Calculated properties

ordered AlSb$_{0.5}$As$_{0.5}$ (P$\bar{4}$m2, No. 115), H atom occupying a Sb lattice site, alloy with an ordered atomic arrangement / HSE (remark: a charge may not be stable; spin-orbit coupling matters here, and is left out) / (2+/0) defect level above the top of the valence band 0.26 eV / (2+/0) defect level below the bottom of the conduction band 1.08 eV
magnesia, interstitial Fe (Fe$_{i}$) diffusion, path: the lowest for long-range travel, charge +2 / r²SCAN (remark: a rival form or path lies close; the supercell may bias an open shell's anisotropy; not checked against measurements) / diffusion barrier at -1.5% volume change under isotropic (hydrostatic) strain 0.286 eV / diffusion barrier at +1.5% volume change under isotropic (hydrostatic) strain 0.261 eV / migration energy at -2% biaxial strain in the (001) plane for the most favorable orientation 0.315 eV / diffusion barrier for the most favourable orientation under uniaxial [110] loading, strain -1% 0.288 eV / diffusion barrier for the most favourable orientation under uniaxial [110] loading, strain +1% 0.325 eV
ruthenium metal (P6$_3$/mmc, No. 194), P adatom on the (0001) surface, (01$\bar{1}$9) vicinal, no reconstruction, terraces averaging 10.5 Å in width separated by alternating A- and B-type steps, coverage of one P per 8.1 Å of step, P adsorbed in an fcc hollow at the close-packed A-step with a square microfacet, binding to 1 Ru in the edge row and 2 Ru in the terrace / GGA-PBEsol (remark: not checked against measurements; on a coarse k-mesh; may be a saddle) / energy relative to the most stable step site 1.25 eV
Pt2Si (I4/mmm), free-standing 1.65 nm thick (101) film, 15 atomic layers, both faces Pt-terminated and cut 0.82 Å above the next Si layer, 300 K, current along [1-1-1] / PBEsol + non-self-consistent spin-orbit coupling on rescaled r²SCAN geometries (remark: not checked against measurements) / ballistic conductance per unit width at E − E$_F$ = -0.2 eV 9.80 G₀/nm / ballistic conductance per unit width at E − E$_F$ = -0.1 eV 10.5 G₀/nm / ballistic conductance per unit width at E − E$_F$ = +0.1 eV 10.4 G₀/nm / ballistic conductance per unit width at E − E$_F$ = +0.2 eV 10.1 G₀/nm
interstitial Ni in amorphous TiSi$_2$O$_6$, charge state +2, averaged over the lowest-energy site in each cell / r²SCAN (remark: a learned potential made the glass) / q$_{Bader}$(Ni) 1.33 e / net spin moment 2 Bohr magnetons
amorphous Ga-Zn oxide (Ga:Zn = 1:1), O atom (bonded to 4 Zn at 1.91 to 2.05 Å), defect-free, quenched sample 7 / LAK on r²SCAN geometries (remark: such values missed their lab check; a learned potential made the glass) / ¹⁷O quadrupolar coupling constant C_Q 2.22 MHz
normal Si–Si bond carrying an added S atom close to the Si(001)/SiO$_2$ interface, within non-crystalline SiO$_2$, 0.2 Å from interface no. 2 / HISS (remark: one site in one model; includes a wider rearrangement of the stack; not checked against measurements) / E$_{bind}$ of S (isolated-atom reference, positive = stable against loss of the atom), same charge 0 with and without the atom 2.21 eV / binding energy relative to an isolated S atom with the Fermi level at the Si valence band maximum (positive = bound) 2.21 eV / binding energy relative to an isolated S atom with the Fermi level at Si midgap (positive = bound) 2.21 eV / BE relative to gas-phase atomic S (E$_C$ − E$_F$ = 0 in Si, positive = favorable binding) 2.21 eV
reaction Ti(N(CH3)2)2Cl2* → Ti(N(CH3)2)Cl2* + N(CH3)2* on Al-terminated Al3Ti(110) precovered with 7.1 CH3 per nm², supercell area of 1.4 nm² / RPBE//rev-vdW-DF2 (remark: the layer has a lower arrangement that the search missed; the layer rearranges into a higher form than its reference, and a lower one may exist; the search may have missed a lower arrangement of the layer; the layer is metastable; only an estimate, as no saddle converged; it binds differently on the clean surface) / ΔΔE_TS (covered − clean, each vs. gas phase) 5.24 eV
ferroelectric orthorhombic hafnia, Sr atom occupying a Hf lattice site, overall spin moment 2 μB when the defect charge is +2, 1 μB when it is +1, metastable arrangement when it is +1 / HSE (remark: the same atoms are lower as another defect; such values missed their lab check) / ħω_eff, charge state q = +2, along the +2/+1 configuration coordinate 28 meV / reorganization energy in charge state +1, from the optimized geometry of charge state +2 1.44 eV / HR factor, q = +1, starting at the q = +2 geometry 42 / ħω_eff, charge state q = +1, along the +2/+1 configuration coordinate 30 meV / full width at half maximum of the emission band at 0 K for electron capture at charge +2 0.55 eV
initially bare Si0.5Ge0.5(100), with buckled dimers (p(2×2)), after adsorbing 13.1 O per nm², reaction H2O(g) → O(surface) + H2(g), 1.23 nm² cell / RPBE//r²SCAN+rVV10 (remark: r2SCAN+rVV10 missed its lab check on metals; a rebuilt layer, which a real surface needn't reach; one random arrangement of the alloy) / average reaction energy from zero to this coverage -1.21 eV
reaction AlH(EtCp)* → AlH* + (EtCp)* on Al/Ru-terminated RuAl(110) / harmonic transition-state theory on r²SCAN+rVV10//rev-vdW-DF2 (remark: the same calculation in rev-vdW-DF2 missed its lab check on barriers; the slab's lower magnetic state isn't used) / base-10 logarithm of the per-site reverse rate constant in s⁻¹ at 300 °C and unit coverages 6.7
anatase TiO2 (I41/amd), N on O's site, net spin 0 μB at charge +7 and 1 μB at charge +6 / HISS (remark: it has rearranged away from the named sites; the same atoms are lower as another defect; one charge is never the lowest (negative U); an unsure charge correction; the host also self-traps holes; such barriers missed their lab check, and real ones can be far lower) / classical thermal barrier for hole capture from the 1D configuration-coordinate model, starting charge state +6 0.01 eV / ΔE$_b$ for h⁺ capture (Marcus), initial charge state +6 0.02 eV
adsorbate-free Cu(111), band of the antisymmetric deformation of CH3 bonded to N (the higher in wavenumber of 2 such; 2 modes per cell) at the reacting site after the step SiMe3(NMe2) → SiMe3* + NMe2*, 0.9 nm² surface cell / r²SCAN+rVV10 (remark: such values missed their lab check in r2SCAN+rVV10; the product may have lower forms) / harmonic vibrational frequency of the band's lowest mode 1470 cm-1 / harmonic wave number of the uppermost mode in the band 1485 cm-1
alpha-Al2O3 (R-3c), Hf on Al's site next to Zr on Al's site, charge +1, spin 1/2, about C3 symmetry, nucleus: O with 3 Al at 1.84 to 1.99 Å and 1 Zr at 2.02 Å, 2.02 Å from the atom with the most spin, mean of 3 alike / r²SCAN on HSE06 geometries (remark: the sign means little, as η is near 1) / C$_Q$(¹⁷O) 2.49 MHz
Mg interstitial in hydrogenated amorphous silicon carbonitride (a-SiCN:H, 21 at.% H), q = +2 e, Fermi level in mid-gap, arithmetic mean over the global-minimum sites of the cells / PBEsol on r²SCAN geometries (remark: not checked against measurements; the glass is a bond-switching model; the guest binds to a flaw of the glass in some cells) / dissolution energy relative to bulk Mg -0.24 eV / solution energy (atomic Mg reference) -1.96 eV
an O vacancy near the interface of SiO2 on Si0.75Ge0.25(001) strained to Si, 2.0 Å into the amorphous SiO2 from interface 1, total charge 0, reaction: Si-Si + NH3 → Si-NH2 + H-Si / HSE (remark: one path at one site in one model; an end point may not be fully relaxed; the path dips below its end; not checked against measurements) / energy of reaction (final minus initial state) -0.12 eV
gaseous GaClI, name: chloroiodogallium / binary-encounter-Bethe (BEB) theory on G0W0 levels//ωB97X-D3(BJ) (remark: this method missed its lab check) / peak total electron-impact ionisation cross-section 12.0 Å²
ordered Hf$_{0.5}$Zr$_{0.5}$O$_2$ (Pc, No. 7), pair made of a Sr atom occupying a Hf lattice site and a Ti atom occupying a Hf lattice site, polar orthorhombic phase, Hf and Zr in alternate (001) planes, charge -1, spin 1/2, about C1 symmetry, nucleus: Sr with 8 O at 2.33 to 3.02 Å, part of the defect, 2.33 Å from the atom with the most spin / PBEsol on HSE06 geometries (remark: this charge is never the stable one; the sign means little, as η is near 1) / ⁸⁷Sr quadrupolar coupling constant C$_Q$ -31.7 MHz
a-La$_2$Si$_2$O$_7$, reaction Si-O + HF → Si-F + H-O of one molecule with one Si-O bond, attack at the Si of one SiO4 unit, 1.66 Å bond taken as typical, leaving O shared by 2 Si with a bridging angle of 118° / PBE0-D3(BJ) on r²SCAN+rVV10 geometries (remark: a learned potential made the glass; the highest of 2 saddles; the attacked bond doesn't fully break) / calculated transition-state band gap at Γ 6.90 eV
adsorbate-free Mo(110), band of the C-H stretch of CH2 bonded to C and two Mo (the lower in wavenumber of 2 such; one mode per cell) at the reacting site after the step Et* → CH2=CH2* + H* (earlier: Et is adsorbed alone), 1.1 nm² surface cell / GGA-PBEsol (remark: not checked against measurements; the product may have lower forms) / infrared intensity per cell for polarization perpendicular to the surface 0.2 km/mol
a-In–Ga–Zn–O with cation ratio In:Ga:Zn = 1:4:1, Ga atom (bonded to 4 O at 1.82 to 1.90 Å), quenched structure 8, no defects / LAK on r²SCAN geometries (remark: such values missed their lab check; a learned potential made the glass) / NQCC C_Q for Ga-71 -17.0 MHz
bare monoclinic ZrO2(-111), Cl atom (in Cl5W; bonded to W, and to Zr of the surface; one of 2 alike) of reacted WCl6 (split into Cl5W (on O and Zr) and Cl (on Zr)), coverage 0.75 per nm² / r²SCAN ΔSCF on r²SCAN+rVV10 geometries (remark: its lab check passed, but had no case like this; other products may be lower; less sure, as electrons probably drifted into a level that the hole pulls down) / Cl 2p3/2 BE (vs. E$_{vac}$ of the adsorbate-free surface, one-point calibration to experiment) 204.42 eV
4H-silicon carbide (P6$_3$mc, No. 186), Ir atom occupying a Si lattice site, 4H polytype, charge -1, spin 1, on the hexagonal site of Si, about Cs symmetry, nucleus: Ir with 4 C at 2.01 to 2.08 Å, part of the defect and with the most spin / PBEsol on HSE06 geometries (remark: the ground state is unsure) / net unpaired spin inside the atomic Voronoi polyhedron 0.669 electrons
polar orthorhombic (Pca21) Hf$_{0.5}$Zr$_{0.5}$O$_2$ with Pr on 12.5% of the cation sites and compensating vacancies on 3.12% of the O sites, stress-free, one Hf$_{14}$Zr$_{14}$Pr$_4$O$_{62}$ SQS, monodomain, 1 = long axis, 3 = polarization direction with fluorite as the nonpolar reference / GGA-PBEsol (remark: not checked against measurements) / piezoelectric coefficient d$_{33}$ -1.9 pm/V / piezoelectric coefficient d$_{31}$ 1.4 pm/V / piezoelectric coefficient d$_{32}$ -2.9 pm/V / piezoelectric coefficient d$_{15}$ 3.7 pm/V / piezoelectric coefficient d$_{24}$ 11.0 pm/V / effective thin-film piezoelectric constant d33,f, clamped in plane, along c -2.55 pm/V